Simulation summary

| Compound | Space group | Theory | Result |
|---|---|---|---|
| MgBe2Br6 | C2/c | r2SCAN+rVV10 | formation energy per atom -1.3 eV/atom |
| Y5Co2B6 | No. 166 | r2SCAN | interband part of Im ε(ω) at a photon energy of 3 eV 19; interband part of Im ε(ω) at a photon energy of 5 eV 5.4 |
| bismuth nickel manganese oxide (Bi2NiMnO6) | No. 15 | r2SCAN+U | absolute value of the nuclear quadrupole coupling constant of nickel 3.72 MHz; highest zero-field quadrupole resonance frequency of the Ni nuclei 1.87 MHz; Mn-site V_zz -1.89 ×10²¹ V/m²; asymmetry parameter of the electric field gradient at Mn 0.63; absolute value of the nuclear quadrupole coupling constant of manganese 15.1 MHz; highest zero-field quadrupole resonance frequency of the Mn nuclei 4.25 MHz |
| C6H6O4 | P21/m | r2SCAN+rVV10 | energy offset between the first and second valence bands 0.00 eV |
| CaYNi2Ge4 | Amm2 | r2SCAN | Ca-site V_zz 1.26 ×10²¹ V/m²; asymmetry parameter of the electric field gradient at Ca 0.48; absolute value of the nuclear quadrupole coupling constant of calcium 1.24 MHz; highest zero-field quadrupole resonance frequency of the Ca nuclei 0.260 MHz; Y-site V_zz 3.59 ×10²¹ V/m²; asymmetry parameter of the electric field gradient at Y 0.58 |
| Cs4UGe8O20 | No. 14 | r2SCAN+U | magnetic moment 0.1 μB per atom |
| La2Ni3AuGe4 | P-4m2 | r2SCAN | formation energy per atom -0.7 eV/atom |
| C13H16FNO | No. 4 | r2SCAN+rVV10 | volume 8 Å^3/atom |